Computed values

* P4/mmm FePt(100) on Cmcm NaAlF4(010): r2SCAN+rVV10 shortest interatomic distance across the interface 2.47 Å, interface dipole potential step ΔV 1.64 eV
* NiAs (10-10)/ZnAl2S4 (110) junction: r2SCAN+rVV10 shortest interatomic distance across the interface 2.33 Å, interface dipole potential step ΔV -0.351 eV